Computed values

Formula & Space group & Case & Method & Remark & Result \\
\hline
diamond cubic Si & Fd-3m & N on Si's site next to Pt on Si's site, charge 0, spin 1/2, about C1 symmetry, nucleus: Si with 1 Pt at 2.34 Å and 3 Si at 2.35 to 2.40 Å, 2.34 Å from the atom with the most spin & DD-PBE0 on HSE06 geometries & this charge is never the stable one & spin-up minus spin-down electron count in the atom's Voronoi cell 0.070 electrons \\
monoclinic HfO₂ & - & F incorporated on the O sublattice adjacent to H at an interstitial site, charge +1, spin 1/2, on the O site with 3 Hf at a mean 2.08 Å, about C1 symmetry, nucleus: Hf with 7 O at 2.03 to 2.29 Å, 3.53 Å from the atom with the most spin & DD-PBE0 on HSE06 geometries & this charge is never the stable one & spin-up minus spin-down electron count in the atom's Voronoi cell 0.012 electrons \\
4H-SiC & P63mc & Ti on Si's site, 4H polytype, charge -1, spin 1/2, on the quasi-cubic site of Si, about C1 symmetry, nucleus: Si with 4 C at 1.83 to 1.90 Å, 3.15 Å from the atom with the most spin & HSE06 & not fully relaxed; sensitive to the k-mesh & spin-up minus spin-down electron count in the atom's Voronoi cell 0.009 electrons; atomic s spin population ρs (PAW sphere) 0.002 electrons; site-projected net spin of p character (PAW sphere) 0.003 electrons; d contribution to the site's PAW-sphere spin magnetisation 0.001 electrons \\
alpha-quartz SiO2 & P3221 & vanadium (V, which isn't a vacancy) on Si's site, charge 0, spin 1/2, about C2 symmetry, nucleus: V with 4 O at 1.76 to 1.77 Å, part of the defect and with the most spin & PBEsol on HSE06 geometries & - & spin-up minus spin-down electron count in the atom's Voronoi cell 0.884 electrons \\